DFT results

| Crystal | Space group | Method | Result |
|---|---|---|---|
| BaB₂HfO₆ | R3̄ | PET-MAD-S 1.6 (machine-learned potential) | Voigt–Reuss–Hill shear modulus 38.51 GPa; Hill Young's modulus EH 102.2 GPa; elastic constant C11 241.7 GPa; elastic constant C12 75.32 GPa; elastic constant C13 70.51 GPa; elastic constant C33 88.13 GPa |
| Cs₂LiAuF₆ | I4/mmm | HSE06 | calculated E_gap 3.72 eV |